α-Ga2O3, Ga-site Sn (Sn_Ga), N_defect = 1e20 cm^-3, charge state +1, free-carrier scattering omitted
functional: HSE06 (partly with r2SCAN force constants) + T-matrix and Boltzmann transport
remark: the same calculation in r2SCAN missed its lab check on dopants that give free carriers
mean phonon-defect scattering rate from the mass change alone (1.5 THz): 0.15 ns⁻¹
mean phonon-defect scattering rate from the mass change alone (2 THz): 0.60 ns⁻¹
mean phonon-defect scattering rate from the mass change alone (3 THz): 7.8 ns⁻¹
mean phonon-defect scattering rate from the mass change alone (4 THz): 30 ns⁻¹
mean phonon-defect scattering rate from the mass change alone (6 THz): 22 ns⁻¹
mean phonon-defect scattering rate from the mass change alone (8 THz): 22 ns⁻¹

near-interface Ge dangling bond with two Si and one Ge back-bonds at SiO2 on strain-relaxed Si0.5Ge0.5(001), 0.5 Å into the Si0.5Ge0.5 from interface 2, total charge 0, reaction: Ge• + H2 → Ge-H + H
functional: RPBE
remark: one path at one site in one model; the released atom ends up bonded, not free; the same calculation in HSE06 missed its lab check
energy of the transition state relative to the neutral dangling bond alone and H2 in the gas: 1.20 eV
energy of the final state relative to the neutral dangling bond alone and H2 in the gas: 0.45 eV
reaction energy from separated reactants to separated products: 1.50 eV

surface reaction P(CH3)2_ads → PCH3_ads + CH3_ads over Cu(111)
functional: optB88-vdW//rev-vdW-DF2
remark: the same calculation in rev-vdW-DF2 missed its lab check
activation barrier from the adsorbed reactant: 1.32 eV

solid Mo(C11H19N2)3(NMe2) (C11H19N2 has SMILES CC(C)(C)c1cc(C(C)(C)C)[n-]n1), ordered representation of a disordered molecular crystal, in space group P-1, primitive cell containing 2 formula units
functional: r2SCAN+rVV10//rev-vdW-DF2
remark: the same calculation in rev-vdW-DF2 missed its lab check on differences between like compounds
static sublimation energy (no vibrations): 172.9 kJ/mol
sublimation enthalpy at 298 K (estimated as the static energy minus 2RT): 168.0 kJ/mol

(In, Ta) co-doped SrTiO3 perovskite (1 In and 1 Ta on Ti sites per 8 f.u.), minimum-energy configuration among those sampled, fully optimized, P1 symmetry, a ≤ b ≤ c in pseudocubic notation
functional: r2SCAN+rVV10
remark: not checked against measurements; functionals give different space groups
lattice constant a: 3.938 Å
lattice constant b: 3.939 Å
lattice constant c: 3.947 Å
volume per formula unit: 61.21 Å³
mean bond angle at the anions that join octahedra: 167.3 degrees
largest deviation of a cell angle from 90°: 0.2 degrees

In-Ga-Zn oxide (amorphous, 2:3:1 metal atomic ratio), O atom (bonded to 3 In and 1 Zn; 2.97 Å from the defect) at an O vacancy holding two H (charge +2; as one H on metal and a hydroxyl; the missing O was bonded to 1 In and 2 Ga; nearest metals Ga at 2.0 Å, In at 2.0 Å, Ga at 2.5 Å, Zn at 3.5 Å and Ga at 3.5 Å)
functional: DFT (r2SCAN)
remark: not checked against measurements; a learned potential made the glass; without the cell's charged background, about 0.2 eV higher per unit of positive charge; with the core hole its sign may differ
initial-state O 1s binding-energy shift (relative to its element's mean in the defect-free film): 0.65 eV
initial-state O 1s binding-energy shift (relative to the same atom without the defect): 0.09 eV

amorphous SiO2 with 4.1 OH per nm², carrying the product of O-H* + Mo(cht)(CO)3 → O-Mo(CO)3(cht·H)*, reaction Mo(CO)3(cht·H)* + H2 → MoH(CO)3* + cht·H2, lateral cell area 1.45 nm², under 10 Pa of gas
functional: transition-state theory on rev-vdW-DF2//r2SCAN+rVV10
remark: not checked against measurements; one patch of a glass that a learned potential made; the slab has a lower form
Arrhenius activation energy of the reaction from the adsorbed state (250 °C): 1.13 eV
log10 of the rate constant of the reaction from the adsorbed state in s⁻¹ (250 °C): -0.4
log10 of the reverse rate constant in s⁻¹ (250 °C): 6.0
Arrhenius activation energy of desorption of the gaseous product (250 °C): 0.95 eV
log10 of the rate constant of desorption of the gaseous product in s⁻¹ (250 °C): 9.5
log10 of the reaction probability per collision (250 °C): -13.4

ZrCp(NMe2)3 adsorbed on bare InP(110), non-dissociative adsorption, θ = 0.68 nm⁻²
functional: r2SCAN+rVV10
shortest bond from adsorbate Zr to surface P: 3.17 Å
shortest bond from adsorbate N to surface In: 2.25 Å
largest change in Zr-N bond length on adsorption: 0.299 Å
largest change in Zr-C bond length on adsorption: -0.059 Å
largest change in C-N bond length on adsorption: 0.029 Å

the gas-phase dissociation IrCp(CO)(CNMe) → Ir(CO)(CNMe) + Cp, CNMe: methyl isocyanide
functional: r2SCAN-D4//ωB97X-D3(BJ)
remark: not checked against measurements
bond dissociation energy at 0 K: 3.79 eV

hexagonal RhB
functional: r2SCAN+SOC + Boltzmann transport
remark: the same calculation in r2SCAN missed its lab check
phonon-limited resistivity at 673 K (along a): 22.7 μΩ cm
phonon-limited resistivity at 673 K (along c): 14.7 μΩ cm
phonon-limited resistivity at 673 K (averaged over directions): 19.2 μΩ cm

uncoated AlN(10-10) substrate, ordered monolayer of the thiol C18H38S (R-SH → RS* + H*, R = octadecyl, H* on a surface anion), packing density 4.32 molecules/nm², 2 per supercell
functional: rev-vdW-DF2
remark: this kind of calculation missed its lab check
monolayer thickness (from the uncoated surface's top atom to the molecules', not counting H): 19.7 Å

H atom in an interstitial position near the boundary between orthorhombic Hf0.5Zr0.5O2(100) and amorphous SiO2, 4.0 Å into the orthorhombic Hf0.5Zr0.5O2 from interface 2, bonded to 1 O at charge +1, bonded to 2 Hf + 1 Zr at charge -1, Fermi level at the VBM of orthorhombic Hf0.5Zr0.5O2, against H2 molecules
functional: DFT (r2SCAN)
remark: one site in one model; not checked against measurements
formation energy (charge +1): -1.91 eV
formation energy (charge -1): 4.40 eV